Calculated properties

Formula; Symmetry; System; Theory; Remark; Result
BiSbTe3; -; sheet, -3% biaxial strain in its plane; PBEsol; -; IP 4.83 eV
Ga2TeS; R-3m; -; PBE; -; mean atomic volume 22.1 A^3/atom
rutile MoO2; P42/mnm; -; PBEsol; doubtful; maximum local spin moment 1.025 μB
ordered Cd₀.₆Hg₀.₂Zn₀.₂Se; Cm, #8; Cm order with 67% unlike pairs; r²SCAN; -; energy relative to the Cm ordering with 33% unlike pairs 0.739 meV atom⁻¹